With DFT (r2SCAN), we obtain for CaRhF6 [R-3] a per-atom electron population of the occupied Rh(4d) states of 6.6, a Rh 4d-band center vs. VBM (occupied states) of -3.31 eV, a per-atom electron population of the occupied F(2p) states of 5.6 and a F 2p-band center vs. VBM (occupied states) of -3.66 eV.